First-principles data

gas-phase dissociative ionization e⁻ + V(O)Me → VMe⁺ + O + 2 e⁻ by PBE0-D3(BJ)//ωB97X-D3(BJ) (remark: not checked against measurements; a structure keeps a stray imaginary mode) -> 0 K thermochemical limit for the reaction 12.97 eV
Ta(HF)(NH)F3* → Ta(NH)F3* + HF* on the N-terminated ε-TaN(10-11) surface by harmonic transition-state theory on r2SCAN+rVV10//rev-vdW-DF2 (remark: the same calculation in rev-vdW-DF2 missed its lab check on barriers; a reactant or product has no intact minimum) -> log10 of the rate constant of the forward reaction in s⁻¹ at 200 °C 5.6, log10 of the rate constant of the forward reaction in s⁻¹ at 300 °C 6.9, log10 of the rate constant of the forward reaction in s⁻¹ at 400 °C 7.8
unsupported 6-cation-layer (001) slab cleaved from ferroelectric o-Hf0.5Zr0.5O2 (Pca21), polar axis c, Hf and Zr in alternate planes, with 1 × (O replaced by NH) on each face per 26 Å² cell, faces named by its polarization as cut by r2SCAN+rVV10 (remark: not checked against measurements; the film left that phase as it relaxed, and what it became depends on the search) -> cation interlayer distance d_1,2, counted from the positive polar face 2.635 Å, cation interlayer distance d_2,3, counted from the positive polar face 2.649 Å, cation interlayer distance d_3,4, counted from the positive polar face 2.627 Å, cation interlayer distance d_4,5, counted from the positive polar face 2.645 Å, cation interlayer distance d_5,6, counted from the positive polar face 2.623 Å
gaseous S2, name: disulfur by r2SCAN-D4//ωB97X-D3(BJ) -> ionization energy (adiabatic) 9.58 eV
wurtzite AlN with Be on 8.33% of the cation sites and Ge on 8.33% of the cation sites, stress-free, one quasi-random Al40Be4Ge4N48 cell, single domain by r²SCAN (remark: not checked against measurements) -> piezoelectric stress constant e33 1.34 C/m², piezoelectric stress constant e31 -0.52 C/m², piezoelectric stress constant e15 -0.25 C/m², piezoelectric stress constant e31,f of a clamped thin film -0.88 C/m²
MoSi2 [I4/mmm], free-standing wire, 1.26 nm across and running along [100],, 30-atom Mo10Si20 repeat unit by r²SCAN -> Fermi-level DOS per atom 0.334 states/(eV atom)
the gas-phase reaction CrO2(OH)2 → CrO2(OH) + OH by ωB97M(2)//PBE0-D3(BJ) (remark: not checked against measurements) -> bond dissociation energy at 298 K (as an enthalpy) 380.6 kJ mol⁻¹
the gas-phase ion-pair formation e⁻ + ZnCl2(NH3) → ZnCl(NH3)⁺ + Cl⁻ + e⁻ by ωB97M-V//ωB97X-D3(BJ) (remark: not checked against measurements) -> 0 K thermochemical limit for the reaction 7.16 eV
Sb atom dissolved interstitially in amorphous SiO2, Fermi energy at midgap by PBEsol on r2SCAN geometries (remark: not checked against measurements; a learned potential made the glass) -> equilibrium charge state 0.00 e
α-quartz SiO2, Si vacancy defect (Vac(Si)), total magnetic moment 1 μB for q = -3 and 0 μB for q = -4, metastable configuration at q = -3 by HSE06 (remark: an unsure charge correction) -> mass-weighted atomic displacement between the relaxed -3 and -4 charge states 2.08 amu^½ Å, ΔR_max between charge states -3 and -4 0.20 Å
hydroxylated ZrO2(-111) in the monoclinic phase, with 4.5 bridging OH/nm², tetrakis(dimethylamido)hafnium adsorbed on a full inhibitor layer of aniline (bound by aniline + OH* → C6H6N* + H2O; 2.3 per nm²), less one molecule per cell,, A = 1.33 nm², P = 10 Pa by transition-state theory on r2SCAN+rVV10 (remark: not checked against measurements; with estimated vibrations) -> log10 θ_mol,eq (fractional, non-reactive) at 250 °C -4.9
reaction cyclo[CH(SiH)CHCHCHCH]* → (Cp)* + SiH* on Ni/Si-terminated NiSi(010) (axes b < a < c) by rev-vdW-DF2 (remark: this method missed its lab check) -> activation barrier relative to the adsorbed reactant 0.67 eV
the gas-phase reaction AgCl(OH2) → AgCl + H2O by a collision-limit estimate on r2SCAN-D4//PBE0-D3(BJ) (remark: not checked against measurements) -> log10 k_∞ (s⁻¹), upper bound, 200 °C 7.2, log10 k_∞ (s⁻¹), upper bound, 300 °C 8.8, log10 k_∞ (s⁻¹), upper bound, 400 °C 9.9
first transition state in the aqueous cleavage of the Si-H bond of Si(SiH3)3-H (a cluster model of silicon) by HF2⁻ with NH4⁺, 3 further explicit waters, etchant at 1 mol/L, its parts already together, associative path; at this point: Si-F forms by ωB97M-V/SMD//B3LYP-D4 -> Wiberg bond order between the central Si and the leaving H 0.93, IAO net charge q(Si) of the central atom 0.23 e, intrinsic atomic orbital (IAO) charge of the departing hydrogen -0.13 e, WBI of the forming Si–F bond 0.16
zinc blende Al0.67Sc0.33N with Ti on 18.8% of the cation sites and compensating vacancies on 6.25% of the cation sites, stress-free, one quasi-random Al20Sc16Ti9N48 cell by LDA (remark: not checked against measurements) -> unit-cell dimension a 4.528 Å
PtAl [P2_13], freestanding 0.98-nm-thick (100)-oriented thin film, 8 atomic layers thick, both Al/Pt surface layers 0.92 Å above the subsurface Al/Pt layer as cut by RPBE on rescaled r2SCAN geometries (remark: this method missed its lab check on elements' work functions) -> Φ 4.39 eV
sapphire (Al2O3), interstitial Ta (Ta(i)) by HSE06 (remark: a lower state may be missing; spin-orbit coupling matters here, and is left out; less sure for a partly filled d or f shell; the host's gap may be too narrow; this method missed its lab check) -> charge-state transition level (2-/3-) referenced to the VBM 7.71 eV, charge-state transition level (2-/3-) under the CBM 0.40 eV
orthorhombic (Pca2_1) Hf0.5Zr0.5O2(001) ferroelectric capacitor with Ta(110) electrodes at zero bias, 8-cation-layer monodomain ordered-alloy film, abrupt interfaces, body-centered cubic tantalum strained to match, cubic fluorite as the polarization reference by TASK on r2SCAN+rVV10 geometries (remark: the same calculation in HSE06 missed its lab check) -> Schottky barrier for electrons Φ_Bn (P away from the contact) 1.48 eV, Schottky barrier for electrons Φ_Bn (P toward the contact) 1.89 eV, hole barrier height for polarization directed away from the interface 3.87 eV, φ_Bp at the interface where P points from the film into the electrode 3.46 eV
SiC [F-43m], C-site B at the (111) ESF, net charge -1 e by r²SCAN (remark: not checked against measurements) -> dopant segregation energy at the site closest to the fault plane, taken from the side of the polar fault with the lower dopant energy, negative values meaning segregation is favored 0.084 eV, dopant segregation energy at the most favorable site near the fault, taken from the side of the polar fault with the lower dopant energy, negative values meaning segregation is favored -0.036 eV
amorphous In-Zn-O with In:Zn = 1:2, Zn atom (with a share of the trapped electrons; neighbours O at 1.96, 2.06 and 2.07 Å; nearest metal In at 2.62 Å; 2.63 Å from the defect) at interstitial H (charge -1; as a hydroxyl; nearest metals Zn at 2.3 Å, Zn at 2.6 Å, Zn at 2.6 Å, Zn at 2.6 Å and Zn at 2.7 Å) by HSE06 on r2SCAN geometries (remark: such values missed their lab check; a learned potential made the glass; it may ionize in a larger cell; metals trap two of the electrons, and in HSE06 such forms are almost never as stable as charge +1) -> zinc-67 quadrupolar coupling C_Q 23.4 MHz, EFG asymmetry parameter η 0.54
gas-phase reaction SbMe2(nPr) → SbMe2 + nPr by a collision-limit estimate on ωB97M(2)//PBE0-D3(BJ) (remark: not checked against measurements) -> log10 k_∞ (s⁻¹), upper bound, 200 °C -7.5, log10 k_∞ (s⁻¹), upper bound, 300 °C -2.7, log10 k_∞ (s⁻¹), upper bound, 400 °C 0.6
ordered In0.125Al0.875N [Cm], Ag incorporated on the In sublattice (Ag(In)), atomically ordered alloy by HSE06 (remark: less sure for a partly filled d or f shell; the host's gap may be too narrow) -> charge-state transition level (1+/0) referenced to the VBM 1.07 eV, charge-state transition level (1+/0) under the CBM 3.48 eV, charge-state transition level (0/1-) referenced to the VBM 1.72 eV, charge-state transition level (0/1-) under the CBM 2.83 eV, charge-state transition level (1-/2-) referenced to the VBM 2.44 eV, charge-state transition level (1-/2-) under the CBM 2.11 eV
gas-phase dissociative ionization e⁻ + Li(MeCp) → Li⁺ + MeCp + 2 e⁻ by r2SCAN-D4//ωB97X-D3(BJ) (remark: not checked against measurements) -> 0 K thermochemical limit for the reaction 8.67 eV
(0001) surface of β-Si3N4 with NH2 and NH coverages of 6.0 and 6.0 nm⁻², N atom (in Cl3H3MoN2; bonded to 2 H and N; accepting an H bond from N, donating an H bond to Cl) of the adsorbed product of the step N-MoCl4* + N2H4 → N-MoCl3(NHNH2)* + HCl (earlier: MoCl5 binds at N-H and loses Cl as HCl), coverage = 0.67/nm2 by r2SCAN ΔSCF on r2SCAN+rVV10 geometries (remark: its lab check passed, but had no case like this; the product may have lower forms) -> N 1s BE (vs. E_vac of the adsorbate-free surface, one-point calibration to experiment) 403.30 eV, N 1s core-level shift with respect to the substrate line 2.88 eV, N 1s CLS in the initial-state approximation, relative to the substrate peak 1.93 eV, relaxation contribution to the N 1s chemical shift with respect to the substrate peak 0.95 eV
amorphous 5:1:3 indium-gallium-zinc oxide, O atom (bonded to 2 In, 1 Ga and 1 Zn; 3.76 Å from the defect) at interstitial H (charge -1; as H on metal; nearest metals In at 1.8 Å, Zn at 1.9 Å, In at 2.3 Å, Ga at 2.5 Å and Zn at 3.4 Å) by r²SCAN (remark: such values missed their lab check; a learned potential made the glass; usually not the lowest form at this charge) -> NQCC C_Q for ¹⁷O 1.57 MHz, EFG asymmetry parameter η 0.63
CH* → C* + H* on the Si-terminated (111) surface of CoSi2 by r2SCAN+rVV10//rev-vdW-DF2 (remark: the same calculation in rev-vdW-DF2 missed its lab check; the surface itself rearranges) -> activation barrier relative to the adsorbed reactant 1.39 eV
amorphous In-Zn-O with In:Zn = 2:1, In atom (bonded to 5 O; 3.61 Å from the defect) at interstitial H (charge +1; as a hydroxyl; nearest metals Zn at 2.7 Å, In at 2.7 Å, In at 2.9 Å, Zn at 3.0 Å and In at 3.2 Å) by HSE06 on r2SCAN geometries (remark: such values missed their lab check, which had only other elements; a learned potential made the glass) -> ¹¹⁵In NQCC (C_Q) -170 MHz
an O vacancy in amorphous InGaZnO4 of low density (5.53 g/cm³), mean over sites by HSE06 (relaxed in HSE06) (remark: a learned potential made the glass; probably too shallow; leaves out levels buried in the valence band, so may be too shallow; some of its traps are shallow in r2SCAN, and may ionise in a larger cell) -> filled Kohn-Sham defect level relative to the conduction band minimum, charge 0 -1.45 eV
gaseous ZrCl3(NH3), name: amminetrichlorozirconium by ωB97M-V//ωB97X-D3(BJ) (remark: not checked against measurements) -> adiabatic EA 0.93 eV
gas-phase dissociative electron attachment e⁻ + TiCl3(OSiMe3) → TiCl3 + OSiMe3⁻ by PBE0-D3(BJ)//ωB97X-D3(BJ) (remark: not checked against measurements) -> 0 K thermochemical limit for the reaction 1.95 eV
splitting of a free ZrCl2I molecule into neutral ZrClI and Cl fragments by ωB97M-V//ωB97X-D3(BJ) (remark: not checked against measurements) -> D_0 5.23 eV
the gas-phase reaction AlH2(dmap) → AlH(CH3N(CH3)CH2CH(CH2)O) + H2, dmap: 1-dimethylamino-2-propoxide by transition-state theory on ωB97M(2)//PBE0-D3(BJ) with Lindemann falloff (remark: the same calculation in ωB97M-V missed its lab check on main-group rates) -> log10 k(T, p) in s⁻¹ for T = 300 °C, p = 100 Pa, bath gas N2 -11.8